{"formula": "Ag2AlBSe4", "sg": "I-4", "xc": "r2SCAN meta-GGA", "hole eff. mass (directional harmonic avg.) [m_0]": 0.772, "VRH shear modulus G [GPa]": 17.86, "E_Hill [GPa]": 49.32, "max. Γ phonon freq. (computed cell) [cm⁻¹]": 539.4, "ν_VRH": 0.381, "vL (polycrystal) [km s⁻¹]": 4.136}
{"formula": "Ba4AsTe2I", "sg": "I4/mmm", "xc": "TPSS", "hole eff. mass (directional harmonic avg.) [m_0]": 0.535}
{"formula": "ZnPSe2S", "sg": "P-1", "xc": "rVV10", "remark": "doubtful", "hole eff. mass (directional harmonic avg.) [m_0]": 0.672}
{"formula": "Ba3HgN2O", "sg": "P4/mmm", "xc": "r2SCAN meta-GGA", "remark": "doubtful", "hole eff. mass (directional harmonic avg.) [m_0]": 0.571}
{"formula": "AsSeCl", "sg": "P3m1", "xc": "r²SCAN+D3(BJ)", "hole eff. mass (directional harmonic avg.) [m_0]": 0.850}
{"formula": "Sn3Ge3Se4Te2", "sg": "Cm", "xc": "r2SCAN meta-GGA", "remark": "doubtful", "hole eff. mass (directional harmonic avg.) [m_0]": 0.141}
{"formula": "CsGeO6I", "sg": "P312", "xc": "mBEEF", "remark": "doubtful", "hole eff. mass (directional harmonic avg.) [m_0]": 3.564}
{"formula": "In6P5As", "sg": "P-4m2", "xc": "r2SCAN meta-GGA", "hole eff. mass (directional harmonic avg.) [m_0]": 0.145}
{"formula": "ordered Mg0.8Zn0.2Te", "sg": "R3m", "xc": "r2SCAN meta-GGA", "hole eff. mass (directional harmonic avg.) [m_0]": 0.423}
{"formula": "HgZn5Te6 (mercury zinc telluride)", "sg": "C222", "xc": "r2SCAN meta-GGA", "hole eff. mass (directional harmonic avg.) [m_0]": 0.200}
{"formula": "ordered AlP0.75As0.25", "sg": "R3m", "xc": "PBEsol+D3(BJ)", "hole eff. mass (directional harmonic avg.) [m_0]": 0.331}
{"formula": "HgMg2S2Se", "sg": "R3m", "xc": "r²SCAN+D3(BJ)-ATM", "hole eff. mass (directional harmonic avg.) [m_0]": 0.363}
{"formula": "CdAl4As4S", "sg": "R3m", "xc": "AM05", "hole eff. mass (directional harmonic avg.) [m_0]": 0.282}
{"formula": "lithium aluminum disulfide (LiAlS2)", "sg": "R-3m", "xc": "DFT (PBEsol)", "hole eff. mass (directional harmonic avg.) [m_0]": 0.652, "VRH shear modulus G [GPa]": 49.07, "E_Hill [GPa]": 118.2, "elastic stiffness coefficient c11 [GPa]": 168.1, "elastic stiffness coefficient c12 [GPa]": 40.18}
{"formula": "CoTaO3 (cobalt tantalum oxide)", "sg": "R-3", "xc": "r2SCAN meta-GGA", "remark": "doubtful", "hole eff. mass (directional harmonic avg.) [m_0]": 5.439}
{"formula": "YTi2TaO8 (yttrium titanium tantalum oxide)", "sg": "I-4m2", "xc": "DFT (PBEsol)", "hole eff. mass (directional harmonic avg.) [m_0]": 4.199, "VRH shear modulus G [GPa]": 62.30, "E_Hill [GPa]": 169.0, "elastic stiffness coefficient c11 [GPa]": 338.2, "elastic stiffness coefficient c12 [GPa]": 94.91}